Calculated properties

* YGaF6 in R-3, on the lattice of InGaF6: HSE calculated band gap 9.4 eV
* Ba2MgB2O6 in No. 12: HSE calculated band gap 6.8 eV
* MgZnSSe in No. 25, 0.5 GPa: DD-r2SCANH calculated band gap 3.8 eV
* Ni9CuAg2 in No. 12: HSEsol (remark: doubtful: the cell isn't fully relaxed) calculated band gap 0.0 eV
* In2PbCl2Br2 in No. 12: r2SCAN+rVV10 calculated band gap 1.9 eV
* Mg2LaS3 in No. 164: r2SCAN+SOC calculated band gap 0.0 eV
* Ge5C3 in Cm, +1% biaxial strain in the (001) plane: HSE calculated band gap 0.0 eV
* Ta3Mo3Al2C4 in P3m1: HSE calculated band gap 0.0 eV
* Zr2SSe2Te in No. 6, +2.4% axial strain along [001] at fixed cross-section: HSE12 calculated band gap 0.6 eV
* cubic TiS2 in Fd-3m, +2.25% shear strain between [110] and [001]: HSE calculated band gap 0.0 eV; vs expt.: unstrained TiS2 (1T, P-3m1): band gap = 0.17 eV
* CuIn3N2S2 in No. 115: HSE calculated band gap 0.2 eV
* CdI2-type HfTe2: r2SCAN+D3(BJ) calculated band gap 0.0 eV
* CdSn2Te2Se in No. 5: HISS+SOC calculated band gap 0.0 eV
* alpha-MgH2: HSE calculated band gap 4.9 eV
* Nb3VSe2 in No. 99: r2SCAN+rVV10 calculated band gap 0.0 eV
* Li2BaS2 in I4/mmm: HSE calculated band gap 3.0 eV